Q: What does DFT-HSE06 give for TiGa$_2$Ca$_3$O$_8$ (Pc)?
A: The calculated band gap is 3.23 eV.

Q: What does DFT-r2SCAN give for PaH2 (R-3m)?
A: The total magnetic moment per atom is 0.38 μB/atom.

Task: estimate the a learned potential, on a structure that the potential relaxed and DFT didn't result for NiLa$_3$N (Pnma).
Answer: equilibrium volume V$_0$ from ML force field relaxation only (no DFT relaxation) 23.58 A^3/atom, formation energy from a machine-learning potential on its own relaxed structure without DFT relaxation -0.700 eV atom⁻¹ and ΔE$_{MLIP}$ vs. competing phases (MLIP-relaxed, not DFT-relaxed) 4 meV per atom

Q: What does r2SCAN, for the best-conducting or the mean polarisation give for AgS$_2$ (Pnnm)?
A: The lowest plasmon energy ħω_p (highest-conductivity or averaged polarization) is 2.18 eV.